Co3Hf2Si4 [Pbcn, no. 60] | r²SCAN | E_f: -0.70 eV per atom
Ta11In4 [P2/m] | r²SCAN | net magnetization: 0.00 Bohr magnetons per atom
NTeZr2 [P63/mmc, no. 194] | r²SCAN | E_f: -1.32 eV per atom
Sr3Ga2O6 [R-3], (3-1-21) surface | r2SCAN+rVV10 (remark: may be polar) | surface formation energy: 1.16 J/m^2
DyO3V [Pnma, no. 62] | r2SCAN+U | D_calc: 7.77 g/cm³ | E_hull (compound itself excluded from the hull): -59 meV per atom
B6Ba6O18SrZr [R-3, no. 148] | r²SCAN | D_calc: 4.81 g/cm³ | E_hull (compound itself excluded from the hull): -7 meV per atom | crystal binding energy relative to isolated atoms: 6.48 eV per atom
N2NbZr3 [Cmcm, no. 63] | r²SCAN | D_calc: 7.07 g/cm³ | E_hull (compound itself excluded from the hull): 68 meV per atom | crystal binding energy relative to isolated atoms: 6.79 eV per atom | D(EF): 0.40 per eV per atom
As2Cs2Se9Sn [P21, no. 4] | DD-r2SCANH with spin-orbit coupling | DD-r²SCANH direct–fundamental gap difference Eg,dir − Eg: 0.14 eV
Zn4SeS3 [I-42m] | DD-r2SCANH with spin-orbit coupling | calculated band gap Eg: 3.60 eV
La6O2Sn3 (021) [Cmmm, no. 65] | r²SCAN | vacuum work function: 2.19 eV
Ba5O96RaTa36 [C2, no. 5] | HSE | calculated band gap Eg: 3.78 eV
NTi3Zn3 (110) [Fd-3m, no. 227] | r2SCAN+rVV10 | surface formation energy: 2.30 J/m^2
Cs16MgHg7I8Br24 [Cm] | HSEsol | E_f: -1.40 eV per atom
Ni8Sn7Ge(BO3)16 [R-3] | r2SCAN+U | incompressibility: 177 GPa
Cu2CdGeTe2S2 [C2] | HSE06 with spin-orbit coupling where it matters, averaged at 300 K, over all directions | average effective mass of holes with the HSE06 hybrid functional: 0.44 mₑ
Sb2Se3 [P-3m1, no. 164] | r2SCAN+rVV10 | D_calc: 5.77 g/cm³ | E_hull (compound itself excluded from the hull): 22 meV per atom | crystal binding energy relative to isolated atoms: 3.01 eV per atom; vs experiment: Sb2Se3 (Pnma): cohesive energy = 2.82 eV per atom (heats of formation); Sb2Se3 (orthorhombic, Pnma): density = 5.8 g/cm³